First-principles data

Compound; Symmetry; Theory; Result
Mg₅Pd₂; Ibam, No. 72; DFT-r2SCAN; "V_zz at the Pd nucleus -3.20 ×10²¹ V/m²; asymmetry parameter of the electric field gradient at Pd 0.45; Pd quadrupolar coupling magnitude 51.0 MHz; highest Pd NQR frequency 14.8 MHz"
C32H36FeN4; P-1; r2SCAN+rVV10; magnetic moment per atom 0.0 μB per atom